r2SCAN run on zinc blende GaAs, As on the Ga site complexed with a C dopant on an As site, charge -1, C3v symmetry, local vibrational mode: the 2nd highest of 2 (remark: the cell may be too small) finished: vibrational frequency in the harmonic approximation = 446 1/cm, harmonic vibrational frequency (64-site supercell, single k-point) = 449 1/cm, harmonic vibrational wavenumber after ¹²C → ¹³C isotopic substitution of the defect's C = 429 1/cm
r²SCAN+rVV10//rev-vdW-DF2 run on dissociation of adsorbed CH3CH(CH2)CH3 into adsorbed CH3C(CH2)CH3 and H on the Al/Ni-terminated NiAl(110) surface (remark: not checked against measurements) finished: reaction energy for separately adsorbed reactants and products = -0.09 eV
r²SCAN+rVV10 with HSE06 band edges run on cristobalite-like GeSe2 (I-42d), Ti dopant on a Ge site, μ_i = μ_i(pure element) for every species (remark: not checked against measurements) finished: defect formation energy at mid-gap = -1.99 eV, defect charge state q (E_F at midgap) = 0.00 e
rev-vdW-DF2//r²SCAN+rVV10 run on a-Si3N4 slab terminated by NH2 (4.3 nm⁻²) and NH (4.3 nm⁻²), reaction N-H* + HfCp(NMe2)3 → N-Hf(C5H5)(NMe2)2* + HNMe2 (HfCp(NMe2)3 = (cyclopentadienyl)tris(dimethylamido)hafnium) at a full inhibitor layer of hexafluoroacetylacetone (enol) (bound by Hhfac + NH2* → C5HO2F6* + NH3; 1.7 per nm²), less one molecule per cell,, in-plane cell area 1.16 nm² (remark: not checked against measurements; its edge-sharing tetrahedra may be unusually reactive; one patch of a glass that a learned potential made; the slab has a lower form) finished: apparent barrier (transition state vs. separated reactants) = -0.25 eV, transition-state energy relative to the adsorbed state = 0.72 eV, E_TS(inhibited) − E_TS(uninhibited), each at its best site = 0.06 eV, ΔE, separated reactants → adsorbed products = -0.76 eV, reaction energy from the separated reactants to the separated products = -0.50 eV
PBE0-D3(BJ)//ωB97X-D3(BJ) run on CBrI + Br⁺ + 2e⁻ channel in the electron ionization of gas-phase CBr2I (remark: not checked against measurements) finished: E_th (thermochemical, 0 K) = 14.35 eV
RPBE-D3//r²SCAN+rVV10 run on HNMe2 adsorbed on fluorinated monoclinic ZrO2(-111), with 18.0 F per nm², 0.75 intact molecules per nm² (remark: not checked against measurements; the surface is metastable, as it has a lower form; a bond of the surface opens) finished: E_slab+ads − E_slab − E_ads,free = -1.07 eV
HSE06-D3(BJ)//r²SCAN+rVV10 run on Si0.5Ge0.5(100)-(2×1) slab with every dimer atom bonded to a single H, etch step (*Ge)(*GeH)(*Si)SiH + HCl(g) → (*Ge)(*GeH)(*Si)SiCl + H2(g) (HCl replacing H), initial Si site coordination: 1 H at 1.49 Å + 1 Si at 2.36 Å + 2 Ge at 2.40/2.45 Å, A_cell = 1.22 nm² (remark: r2SCAN+rVV10 missed its lab check on barriers; one random arrangement of the alloy) finished: intrinsic barrier from the adsorbed state = 1.25 eV, energy of the transition state relative to the isolated reactants = 1.03 eV, backward barrier from the adsorbed product state = 1.92 eV, effective activation energy E_a,eff (largest uphill climb from any state to a later one, desorption included) = 1.25 eV
r²SCAN+rVV10 run on hydroxyl-terminated α-Al2O3(0001) (15.3 μ-OH/nm²), band of the bend of OH bonded to two Al and Hf (the lower in wavenumber of 2 such; 2 modes per cell) at the reacting site before the step O-H* + O-HfCl3* → (O)2HfCl2* + HCl (earlier: HfCl4 binds at O-H and loses Cl as HCl), 1.4 nm² per periodic cell (remark: such values missed their lab check in r2SCAN+rVV10) finished: harmonic wavenumber of the lowest mode in the band = 848 1/cm, maximum harmonic wavenumber among the band's modes = 881 1/cm, band position in the harmonic approximation with the electric vector perpendicular to the surface = 848 1/cm, harmonic frequency ω as probed by a surface-parallel IR field = 875 1/cm
transition-state theory on HSE06-D3(BJ)//r²SCAN+rVV10 run on clean Si(001)-2×1, reaction Si3H8(g) → Si2H5* + SiH3* (dissociative adsorption; the two halves go to facing atoms of two dimer rows) at whichever two nearby dimer atoms give the lowest path (bare Si and bare Si), 2.36 nm² cell (remark: r2SCAN+rVV10 missed its lab check on barriers; a lower path may exist; a state with two lone dangling bonds may have a lower, spin-polarized form; its electronic state is in doubt) finished: lg(r/s⁻¹) per free surface site, gas → TS, 1 Torr, 400 °C = -1.1, lg(r/s⁻¹) per free surface site, gas → TS, 1 Torr, 600 °C = -0.5, lg(r/s⁻¹) per free surface site, gas → TS, 1 Torr, 800 °C = -0.1, lg(r/s⁻¹) per free surface site, gas → TS, 1 Torr, 1000 °C = 0.3, log₁₀ of the first-order rate constant for reaction from the adsorbed state, in s⁻¹, at 400 °C = 3.4, log₁₀ of the first-order rate constant for reaction from the adsorbed state, in s⁻¹, at 600 °C = 5.6
PBEsol run on rock-salt Al0.75Sc0.25N doped with 8.33 at.% Lu (cation basis), zero stress, one Al32Sc12Lu4N48 special quasirandom structure (SQS) (remark: the same calculation in r2SCAN+rVV10 missed its lab check) finished: ΔE vs. wurtzite (B4) = 76.7 meV per formula unit
ωB97X-D3(BJ) run on gaseous SiH2I2⁺, doublet, rearranged, cation of: diiodosilane finished: zero-point vibrational energy = 0.512 eV, minimum harmonic frequency ω_min = 119 1/cm, highest harmonic vibrational frequency = 2367 1/cm
binary-encounter-Bethe (BEB) theory on Hartree-Fock orbitals with an ωB97M-V threshold run on gaseous GeF4(OH2), name: aquatetrafluorogermanium (remark: not checked against measurements) finished: electron-impact total ionization cross section (TICS) at 200 eV = 7.46 Å², electron-impact total ionization cross section (TICS) at 500 eV = 4.96 Å², electron-impact total ionization cross section (TICS) at 1000 eV = 3.17 Å²
HSE06 ΔSCF run on (100)-oriented orthorhombic HfO2 on amorphous Al2O3, Al atom (bonded to 5 O at 1.80 to 1.92 Å; 0.8 Å into the amorphous Al2O3 from the interface) in a stack (remark: atoms' shifts narrowly missed their lab check; one small model of the interface; the frozen core made Al's shifts 12% off in test molecules) finished: Al 2p core-level shift with respect to the mean binding energy in the a-Al2O3 interior = -0.08 eV
RPBE//rev-vdW-DF2 run on the reaction N2O* → N2* + O* on Co(0001) (remark: the reactant is unbound in this method, so this means little) finished: activation energy (E_a) relative to the adsorbed reactant state = 0.06 eV
rev-vdW-DF2 run on solid Sn(C6H10NS2)2(C4H9)2 (C6H10NS2 has SMILES S=C([S-])N1CCCCC1, C4H9 has SMILES [CH2-]CCC), molecular solid, C2/c, 2 f.u. per primitive cell finished: mean Sn–S bond distance = 2.582 Å, mean Sn–C bond distance = 2.176 Å, smallest intermolecular S–H separation = 2.71 Å, smallest intermolecular C–H separation = 2.73 Å, shortest intermolecular N···N distance = 3.20 Å
LAK ΔSCF on r²SCAN geometries run on monoclinic ZrO2(010) between TiN(001) electrodes with 5.5 more O per nm², O atom (bonded to 1 Ti at 1.91 Å and 2 Zr at 2.07 to 2.14 Å; bonded to the added Ti; 4.3 Å into the monoclinic ZrO2(010) from the electrode's outer plane) at Ti on Zr's site (3.0 Å into the monoclinic ZrO2(010) from the electrode's outer plane) in a stack (remark: atoms' shifts narrowly missed their lab check; one small model of the interface; the shift's zero is unsure by a few tenths of an eV) finished: O 1s core-level shift relative to the mean binding energy 3 to 5.5 Å from the metal in defect-free monoclinic ZrO2(010) = -0.40 eV
LAK run on hexagonal intermetallic SrAu5 (P6/mmm) (remark: not checked against measurements) finished: ρλ along the a axis at constant λ = 16.4 ×10⁻¹⁶ Ω m², c-axis ρ₀λ figure of merit in the constant-mean-free-path approximation = 8.38 ×10⁻¹⁶ Ω m², (ρ₀λ)_avg, average over transport directions, constant mean free path = 12.4 ×10⁻¹⁶ Ω m²
PW6B95-D3(BJ)//ωB97X-D3(BJ) run on gas-phase abstraction MoH2Cp2 + OH → MoHCp2 + H2O (remark: the same calculation in ωB97M-V missed its lab check on transition metals' reaction enthalpies) finished: 298 K reaction enthalpy = -207.6 kJ mol⁻¹
HSE06 run on low quartz (SiO2), Cu dopant on a Si site, charge +1, spin 2, about C2 symmetry, nucleus: Cu with 4 O at 1.74 to 1.99 Å, part of the defect and with the most spin (remark: a lower, rearranged state exists) finished: net spin within the atom's Voronoi cell = 0.945 electrons, N_s↑ − N_s↓ in the atom's PAW sphere = 0.014 electrons, integrated p spin density inside the atomic PAW sphere = -0.006 electrons, d-orbital spin population in the atom's PAW sphere = 0.949 electrons
r²SCAN+rVV10 run on one CO molecule on free-standing monolayer h-BN with a ten-atom hole (two fused rings) whose 8 rim atoms each carry one H, transition state for passage through the defect, whose two faces differ after relaxation, one taken as the upper finished: height of its centre of mass above the sheet's mid-plane = 0.10 Å, COM-to-defect-center distance projected onto the sheet plane = 0.17 Å, acute angle between the line from the molecule's O to its C and the sheet's normal = 36 degrees, Bader charge of the molecule = -0.02 e, d_min(O_mol–H_sheet) = 2.44 Å, d_min(C_mol–H_sheet) = 2.56 Å
PBEsol on HSE06 geometries run on rutile (TiO2), H in an interstitial position complexed with H in an interstitial position, charge +1, spin 1/2, about C1 symmetry, nucleus: H with 1 O at 0.98 Å, part of the defect, 6.18 Å from the atom with the most spin (remark: this charge is never the stable one) finished: isotropic hyperfine constant a of the ¹H nucleus = 0.01 MHz, ¹H dipolar hyperfine coupling T (A∥ = a_iso + 2T) = 0.20 MHz, net spin within the atom's Voronoi cell = 0.000 electrons
rev-vdW-DF2 run on dissociation of adsorbed CH2NCH2 into adsorbed CH2NCH and H on the Ni/Si-terminated NiSi(111) surface finished: transition-state C–H bond length for the bond being broken = 1.76 Å, absolute value of the transition-state imaginary frequency, frozen slab = 743 1/cm, net Bader charge of the adsorbate at the transition state = -1.92 e, zero-point energy contribution to the forward activation barrier = -0.22 eV
rev-vdW-DF2 run on the reaction CH4* → CH3* + H* on Rh(111) precovered with 4.0 CH per nm², 1.01 nm² cell (remark: not checked against measurements) finished: reaction energy for separately adsorbed reactants and products = 0.11 eV
CCSD(T)//ωB97M-V run on gas-phase reaction SiH3Br → SiH2 + HBr (remark: the same calculation in ωB97M-V missed its lab check on main-group barriers; the saddle lies below the separated products) finished: transition-state enthalpy relative to reactants at 298 K, one step = 292.3 kJ mol⁻¹